rhombohedral HfTaVC2 [R3m], neutral Hf vacancy (Vac(Hf)), 35-atom host supercell by HSE12 => average DOS within approximately ±0.4 eV of the Fermi level 0.306 states/eV per atom
NaMoO2 [P-1], Ta substituting for Mo (site 2 of 2), 1 in 8 by DFT-HSE06 => average DOS within approximately ±0.4 eV of the Fermi level 0.095 states/eV per atom
NbTi5C6 [P2/m], N substituting for C (site 2 of 4), 1 in 24 by DFT-HSE06 => average DOS within approximately ±0.4 eV of the Fermi level 0.172 states/eV per atom
tetragonal CaIn6Sn [P4/mmm], neutral In vacancy (V(In)) (site 2 of 2), 32-atom host supercell by r2SCAN+SOC => average DOS within approximately ±0.4 eV of the Fermi level 0.429 states/eV per atom
rhombohedral Hf2CSn [R-3m], Zr substituting for Hf (Zr(Hf)), substitution level 1/14 by DFT-r2SCAN => average DOS within approximately ±0.4 eV of the Fermi level 0.428 states/eV per atom
LiRhGa2 [Fm-3m], Fe substituting for Rh, 1 in 8 by HISS => average DOS within approximately ±0.4 eV of the Fermi level 0.283 states/eV per atom, spin polarisation near the Fermi level -2.80 %, largest atomic spin magnetic moment 2.823 μB
monoclinic Ca2Cu3Ga2 [C2/m], Li substituting for Ga (Li(Ga)), substitution level 1/8 by DFT-HSE06 => average DOS within approximately ±0.4 eV of the Fermi level 0.354 states/eV per atom
W5MoN6 [P3m1], neutral N vacancy (site 3 of 6), 48-atom cell by DFT-HSE06 => average DOS within approximately ±0.4 eV of the Fermi level 0.544 states/eV per atom
tetragonal Pt2CuAl [P4/mmm], neutral Al-on-Pt antisite (Al(Pt)), 32-atom host supercell by BEEF-vdW => average DOS within approximately ±0.4 eV of the Fermi level 0.259 states/eV per atom
L12 Fe3Ga, Cr substituting for Ga (Cr(Ga)), substitution level 1/8 by SOGGA (remark: doubtful) => average DOS within approximately ±0.4 eV of the Fermi level 0.792 states/eV per atom, spin polarisation near the Fermi level -18.18 %, total spin moment m_s of the cell 50.14 μB, largest atomic spin magnetic moment 2.291 μB
orthorhombic CaAg2 [Imma], neutral Ag vacancy (V(Ag)), 24-atom host supercell by DFT-HSE06 => average DOS within approximately ±0.4 eV of the Fermi level 0.368 states/eV per atom
triclinic ordered Sn3SbTe0.5Se1.5 [P-1], neutral Sb self-interstitial (Sb(i)), 36-atom host supercell by DFT-PBEsol => average DOS within approximately ±0.4 eV of the Fermi level 0.353 states/eV per atom